Computed values

When TaNb2S6 (tantalum niobium sulfide) (space group Cm) is calculated with rVV10, the volume is 20 Å³/atom.
When SbGa2NAs2 (space group Imm2) is calculated with HSE06, the volume is 21 Å³/atom.
When ordered Mg0.5Zn0.5O (space group I41/amd) is calculated with PBEsol (remark: without LO-TO splitting), the highest zone-center phonon is 493 cm-1.
When Na2TiF6 (space group P-31m) is calculated with r²SCAN (remark: without LO-TO splitting), the highest zone-center phonon is 604 cm-1.
When AlSnTe3 (aluminum tin telluride) (space group P-31m) is calculated with LDA (remark: without LO-TO splitting), the highest zone-center phonon is 281 cm-1.
We ran HSE12s on TiAs (titanium arsenide) (space group P-6m2) ((0001) plane strained biaxially by -3%) and found that its magnetic moment is 0.5 μB/atom.
We ran r²SCAN on SrCuSi (strontium copper silicide) (space group P-6m2) and found that its volume is 23 Å³/atom.
When VRuIr6 intermetallic (space group P4/mmm) is calculated with LDA (VWN), the density of states within about 0.2 eV of the Fermi level is 0.887 states/eV per atom.
We ran PBEsol on Sc4SiSe3 (space group I4/mmm) (uniaxial strain ∥ [100]: +1%) (remark: without LO-TO splitting) and found that its highest zone-center phonon is 361 cm-1.
We ran HSE06 on ordered Zr0.5Ti0.5Zn2 (space group Pmmm) and found that its theoretical band gap is 0.0 eV.
We ran LDA on MgAu2Al intermetallic (space group Cm) and found that its density of states within about 0.2 eV of the Fermi level is 0.232 states/eV per atom and its mean Fermi velocity is 10.38 10⁵ m/s.
We ran PBEsol on K2EuCdBiSb (space group I212121) and found that its volume is 35 Å³/atom.
When LiCo2GaO4 (lithium cobalt gallium oxide) (space group I-42m) is calculated with PBEsol (remark: without LO-TO splitting), the highest zone-center phonon is 601 cm-1.
When SrMg5Te6 (strontium magnesium telluride) (space group C2/m) is calculated with HSE06, the theoretical smallest direct gap is 2.048 eV.
When ordered Sn0.125Si0.875 (space group R3m) ((0001) plane strained biaxially by -3%) is calculated with MS0, the volume is 21 Å³/atom.
When ZrNbMoP3 (zirconium niobium molybdenum phosphide) (space group R3) (constrained to the TaNbMoP3 lattice) is calculated with HSE06, the theoretical band gap is 0.0 eV.
We ran MACE-MPA-0 (machine-learned potential) on YHfPtPd (space group F-43m) and found that its volume is 20 Å³/atom.
We ran HSE12 on FrGaO2 (francium gallium oxide) (space group I-42d) ((001) plane strained biaxially by -3.6%) and found that its theoretical smallest direct gap is 5.106 eV.
When Ti3W5 intermetallic (space group I-4m2) is calculated with PBEsol, the lowest optical phonon at the zone centre (negative if imaginary) is 124.1 cm⁻¹, the resistivity from phonons at 300 K (in the basal plane) is 16.11 μΩ cm, the resistivity from phonons at 300 K (along c) is 38.37 μΩ cm, the electron-phonon coupling constant λ is 0.535 and the electrons' mean free path at 300 K is 4.281 nm.
We ran TASK on Sr2PtSe (strontium platinum selenide) (space group R-3m) and found that its electron effective mass is 0.31 m_e.
When Cd3Pt4Hg (space group I4/mmm) is calculated with HSE06, the elastic constant C33 is 209.7 GPa, the elastic constant C44 is 70.59 GPa, the Poisson's ratio (Hill average) is 0.338, the longitudinal speed of sound in a polycrystal is 3.798 km/s, the transverse speed of sound in a polycrystal is 1.877 km/s and the elastic Debye temperature is 243.2 K.
We ran HSE06 on Hg3ZnSe4 (space group I-42m) and found that its volume is 28 Å³/atom.
We ran SCAN on TiAuAl (space group Immm) and found that its density of states within about 0.2 eV of the Fermi level is 0.802 states/eV per atom.
We ran vdW-DF3-opt1 on MgAg2Cu intermetallic (space group I4/mmm) and found that its volume is 16 Å³/atom.
We ran PET-OMAD-S (machine-learned potential) on Hg3PI3 (space group Pm) and found that its formation energy is -0.3 eV/atom.
When NbCo5 intermetallic (space group Cmmm) is calculated with r²SCAN (remark: doubtful: two programs disagree under PBEsol), the lattice constant b is 11.03 Å.
We ran PBEsol on V2S3Te (space group P3m1) and found that its density of states within about 0.2 eV of the Fermi level is 0.539 states/eV per atom, its spin polarisation near the Fermi level is 22.42 % and its largest spin moment on one atom is 1.237 μB.
We ran HSE06 on Ga2AsBi (space group I-42d) and found that its formation energy is -0.2 eV/atom.
When AuLiIn2O4 (space group P-6m2) (at 4 GPa) is calculated with HSE06, the lowest optical phonon at the zone centre (negative if imaginary) is -138.3 cm⁻¹.
When Sr2PdPtSb2 (strontium palladium platinum antimonide) (space group Pc) is calculated with MACE-MPA-0 (machine-learned potential) (remark: without LO-TO splitting), the highest zone-center phonon is 171 cm-1.
When MnInCd intermetallic (space group Pmmm) (constrained to the MnInAl lattice) is calculated with PBEsol+DMFT, the largest lasting moment of a d shell in the paramagnet is 2.360 μB and the largest instantaneous moment of a d shell is 2.835 μB.
We ran PBEsol on CaAg2GaGe (calcium silver gallium germanide) (space group I4mm) and found that its density of states within about 0.2 eV of the Fermi level is 0.427 states/eV per atom, its shear modulus (Hill average) is 23.52 GPa, its Young's modulus (Hill average) is 63.80 GPa, its elastic constant C11 is 106.1 GPa, its elastic constant C12 is 38.59 GPa and its elastic constant C13 is 69.40 GPa.